Computed values

## interstitial H near the interface of SiO2 on Si0.5Ge0.5(001) strained to Si, 8.6 Å into the Si0.5Ge0.5 from interface 1, bonded to 1 Ge + 1 Si at charge +1, bonded to 1 Si at charge -1
HISS results
remark: one site in one model; includes a wider rearrangement of the stack; the same calculation in HSE06 missed its lab check
+1/-1 CTL relative to the Si₀.₅Ge₀.₅ VBM: 0.49 eV